The reaction Si-H + H2S → Si-SH + H2 of one molecule with one Si-H bond in a-SiCN:H (39 at.% H, Si36N22C28H54) (at one 1.5 Å bond picked as typical, with the attacked Si bonded to 1 H, 1 N and 2 C, and the leaving H to 1 Si, with the molecule beside it, before it reacts) was studied in r2SCAN+rVV10 (remark: the glass is a bond-switching model), where its distance of the departing hydrogen atom from the attacked silicon atom equals 1.50 angstrom, its Si–S_mol distance at the attacked Si equals 4.67 angstrom, its distance between the S of the molecule and the transferred H equals 1.35 angstrom and its distance between the leaving H and the transferred H equals 2.69 angstrom.